{"formula": "Si(001)–HfO2 interface", "case": "Si dangling bond (backed by three Si) with added O (charge -1; 0.1 Å into the amorphous HfO2 from the interface; nearest its centre are O at 0.8 Å, Si at 0.8 Å and Si at 2.5 Å) in a stack", "xc": "PBEsol on HSE06 geometries", "remark": "atoms' shifts narrowly missed their lab check; one small model of the interface", "initial-state Si 2p binding-energy shift caused by the defect (one atom 0.8 Å from the defect's centre) [eV]": 0.25, "initial-state Si 2p binding-energy shift caused by the defect (one atom 2.5 Å from the defect's centre) [eV]": -0.34, "initial-state Si 2p binding-energy shift caused by the defect (one atom 2.8 Å from the defect's centre) [eV]": -0.22, "initial-state Hf 4f binding-energy shift caused by the defect (one atom 2.9 Å from the defect's centre) [eV]": -0.11, "initial-state O 1s binding-energy shift caused by the defect (one atom 2.9 Å from the defect's centre) [eV]": -0.30, "initial-state Si 2p binding-energy shift caused by the defect (one atom 3.1 Å from the defect's centre) [eV]": 0.03}
{"formula": "SiO2 on Si(001) under 1.5% biaxial compression", "case": "Si vacancy (charge +1; spin moment 1 μB; 2.1 Å into the Si from the interface; nearest its centre are Si at 1.3 Å, Si at 2.0 Å and O at 2.2 Å) in a stack", "xc": "PBEsol on HSE06 geometries", "remark": "atoms' shifts narrowly missed their lab check; one small model of the interface", "initial-state Si 2p binding-energy shift caused by the defect (one atom 4.0 Å from the defect's centre, the 3rd highest in value of 3 sorts there) [eV]": 0.21, "initial-state Si 2p binding-energy shift caused by the defect (one atom 4.0 Å from the defect's centre, the 2nd highest in value of 3 sorts there) [eV]": 0.31, "initial-state Si 2p binding-energy shift caused by the defect (one atom 4.0 Å from the defect's centre, the highest in value of 3 sorts there) [eV]": 0.40, "initial-state Si 2p binding-energy shift caused by the defect (one atom 4.1 Å from the defect's centre) [eV]": 0.17}